crystal & case & functional & remark & result \\
\hline
(111)-oriented CoSi2 with a bare surface ending in the atomic planes Si, Co, Si & O atom (in C4CoO4; bonded to C; O-C 1.15 Å; one of 6 alike) of reacted Co2(CO)8 (split into 2 × C4CoO4 (on Co and Si)), adsorbed at an areal density of 0.91/nm² & RPBE ΔSCF on r2SCAN+rVV10 geometries & not checked against measurements; other products may be lower & core-level O 1s binding-energy shift (relative to O bonded to C in gaseous Co2(CO)8, a mean over 6 such atoms, after adding the adsorbate-free surface's work function) -2.24 eV \\
HfO2 on Si(001) & O atom (bonded to 1 Si at 1.61 Å and 1 Hf at 1.98 Å with an angle of 155°; 3.2 Å from the defect's centre; 0.9 Å into the amorphous HfO2 from the interface) at a Si dangling bond (backed by three Si) (charge 0; spin moment 1 μB; 0.7 Å into the Si from the interface) in a stack & r2SCAN ΔSCF on HSE06 geometries & atoms' shifts narrowly missed their lab check; one small model of the interface; the mean of any spin-split line & core-level O 1s binding-energy shift (relative to the mean line inside the amorphous HfO2 without the defect) -0.15 eV \\